We ran PBEsol on the (100) surface of β-SbO2 (8.7 Å film) and found that its average nearest-neighbour interatomic distance is 1.986 Å, its geometric slab thickness excluding atomic radii is 8.097 Å and its minimum interatomic distance is 1.976 Å.
We ran PBEsol on intermetallic Cu6Ir3Pt [P-6m2] and found that its a-axis length is 2.648 Å and its c lattice constant is 21.18 Å.
We ran PET-OMat-S (machine-learned potential) on ordered Al0.5In0.5N [P-4m2] and found that its highest zone-center phonon frequency of the computed cell is 635.6 cm⁻¹ and its mixing energy relative to AlN and InN in the F-43m structure is 62.24 meV/atom.
We ran HSE06@PBE on the (11-20) surface of Li3N [P6/mmm] (12.6 Å film) and found that its theoretical minimum direct band gap is 2.062 eV.
We ran vdW-DF-C09 on FeTi2S4 (iron titanium sulfide) [C2/m] and found that its DOS within ~0.2 eV of E_F is 0.544 states/eV per atom.
When tetragonal rutile VO2 is calculated with rev-vdW-DF2, the magnetic moment per atom is 0.3 μB per atom.
We ran rVV10 on a substitutional Cl impurity at the S site (Cl_S) in alpha-SnS (under +2.4% of biaxial strain in the (100) plane, 1 in 16) and found that its a-axis length is 11.36 Å, its lattice parameter b is 4.162 Å, its c lattice constant is 4.541 Å, its doped-site bond distance d_avg, averaged over the 3 nearest neighbours is 2.972 Å and its relative variation of the volume per atom is 0.276 %.
We ran PBE on ordered Ta0.5Nb0.5P [Cm] and found that its a-axis length is 11.90 Å, its lattice parameter b is 3.338 Å, its c lattice constant is 6.693 Å, its mass density is 8.739 g cm⁻³, its average nearest-neighbour interatomic distance is 2.538 Å and its conventional unit cell angle β is 106.3 deg.
When the (100) surface of intermetallic IrGa3 [P4_2/mnm] (13.0 Å film) is calculated with PBEsol, the DOS within ~0.2 eV of E_F is 0.385 states/eV per atom.
When a substitutional Sn impurity at the Ti site (Sn_Ti) in ordered Hf0.5Ti0.5N [Pmmn] (1 in 8) is calculated with r2SCAN, the DOS within ~0.4 eV of E_F is 0.337 states/eV per atom.
When Pb substituting for Bi (site 2 of 2) in Bi2O2BrCl [Imma] (1 in 8) is calculated with LDA (remark: doubtful: it includes the strain energy of another functional's geometry), the substitution energy is 1.1 eV.
We ran PBE on a neutral Bi vacancy (V_Bi) in LuScSbBi [R3m] (28-atom cell) and found that its mean outward relaxation of the nearest neighbours around the defect is 0.006 Å and its max. displacement of host atoms is 0.044 Å.
When a neutral B vacancy (V_B) (site 2 of 4) in AlInB4N6 [Cm] (36-atom cell) is calculated with PBEsol, the total spin moment per cell is 0.996 μ_B and the maximum spin magnetic moment on a single atom is 0.235 μ_B.
We ran LDA on CoRuGeSi [P2_1] and found that its magnetic moment per atom is 0.0 μB per atom.
We ran LAK on α-GdB3O6 and found that its maximum spin magnetic moment on a single atom is 6.706 μ_B.
We ran PBE+D3(BJ) on a substitutional Ta impurity at the W site (Ta_W) in MoWS2Se2 [P3m1] (1 in 4) and found that its a-axis length is 3.240 Å, its c lattice constant is 12.27 Å, its doped-site bond distance d_avg, averaged over the 6 nearest neighbours is 2.497 Å and its relative variation of the volume per atom is 0.524 %.
When the (001) surface of ordered Sn0.5Si0.5O2 [P-42_1m] (11.9 Å film) is calculated with PBEsol, the IP is 5.2 eV.
When a freestanding sheet of ZrMoS4 (zirconium molybdenum sulfide) [Pmmn] (1 layer) is calculated with PBEsol, the DOS within ~0.2 eV of E_F is 0.583 states/eV per atom.
We ran PBE on the (100) surface of Ti2BC [P2_1/m] (8.7 Å film) and found that its workfunction is 3.1 eV.
We ran SCAN on Al6O (aluminum oxide) [R-3m] and found that its theoretical VBM–CBM gap is 0.0 eV.
We ran PBE on the (111) surface of diamond-cubic Ge [Fd-3m] (13.3 Å film, hydrogen-capped) and found that its electron affinity (EA) is 4.2 eV.
We ran r2SCAN+rVV10 on a neutral Mo-on-Te antisite in Mo2S3Te [P3m1] (24-atom cell) and found that its mean outward relaxation of the nearest neighbours around the defect is -0.047 Å and its max. displacement of host atoms is 0.062 Å.
When SnSiGe2O8 [Imm2] is calculated with PBEsol, the harmonic mean of the directional hole effective masses is 1.312 m_0, the Hill shear modulus is 122.9 GPa, the Young's modulus E in the Hill approximation is 312.8 GPa, the highest zone-center phonon frequency of the computed cell is 849.1 cm⁻¹, the mixing energy relative to SiGeO4 and SnGeO4 in the I41md structure is 37.85 meV/atom and the Voigt-Reuss-Hill Poisson ratio ν_VRH is 0.273.
When the (001) surface of intermetallic AuNiSn [I4/mmm] (12.5 Å film) is calculated with LDA (remark: doubtful: it includes the strain energy of another functional's geometry), the surface energy per unit area is 1.0 J m-2.